Computed values

monoclinic Ge2SiN4 (space group No. 9), neutral vacant Ge site (Va_Ge) (site 1 of 2), vs. pure elements, 28 atoms/cell / SevenNet-l3i5 (machine-learned potential) / formation energy 8.07 eV
Ge2SiC (space group R3m), (11-20) surface, 3.5 Å film / DFT (PBE) / calculated band gap 0.71 eV
(0 1 0)-oriented orthorhombic iron nickel germanide FeNiGe2 surface (space group No. 31), slab thickness = 5.5 Å / DFT (PBEsol) (remark: doubtful) / mean distance to the nearest neighbour 2.366 Å / distance between the film's outermost nuclei 4.799 Å / shortest distance between two atoms 2.335 Å
FeNiB2, (010) film, about 7 Å thick (on the ordered crystal's own axes), with Pd for the outermost Fe / PBE+rVV10L / work function 4.91 eV
tetragonal WGeSi (space group No. 129), As-for-Si substitution (As_Si), sublattice concentration 1/8 / DFT (PBEsol) / density of states within about 0.4 eV of the Fermi level 0.221 states/eV per atom
orthorhombic iron nickel thallium telluride FeNiTlTe2 (space group No. 22) / PET-OMat-S (machine-learned potential) / volume 24.0 Å³ per atom
L10 FePt (space group P4/mmm), (110) surface, 7.6 Å film / DFT (PBEsol) (remark: doubtful) / spin polarisation near the Fermi level -51.45 %
(1 1 1)-oriented cubic Co surface (space group No. 227), slab thickness = 13.2 Å / DFT (PBE) / net magnetic moment 1.73 μB per atom
rock-salt ScSb (space group Fm-3m), (001) surface, 11.8 Å film / DFT (PBEsol) / density of states within about 0.2 eV of the Fermi level 0.183 states/eV per atom
rhombohedral ordered Na0.5Li0.5NbO3 (space group No. 146) / DFT (PBE) / calculated band gap 3.24 eV
(1 1 0)-oriented tetragonal ordered Rb0.5K0.5Cl surface (space group No. 123), slab thickness = 13.1 Å / r2SCAN+SOC (remark: doubtful: it includes the strain energy of another functional's geometry) / surface energy 0.13 J/m²
Nb2OC (space group Imm2), neutral Nb vacancy (next to 4 C and 2 O), 36-atom cell / DFT (PBEsol) / mean outward shift of the defect site's first shell of neighbours 0.112 Å / largest shift of a host atom 0.127 Å
(0 0 1)-oriented rock-salt NiH surface, slab thickness = 5.6 Å / DFT (PBEsol) / surface energy 1.57 J/m²
cubic bismuth silicide BiSi3 (space group No. 229) / r2SCAN meta-GGA / volume 20.8 Å³ per atom
marcasite FeS2, neutral vacant Fe site (Va_Fe), in the sulfur-rich limit, using a cell of 24 atoms / MACE-MPA-0+D3(BJ) (machine-learned potential) / formation energy 0.59 eV
(11-20)-oriented trigonal ordered Mg0.5Cd0.5S0.5Se0.5 surface (space group No. 156), slab thickness = 10.4 Å / r2SCAN meta-GGA / mean distance to the nearest neighbour 2.482 Å / distance between the film's outermost nuclei 9.049 Å / shortest distance between two atoms 2.369 Å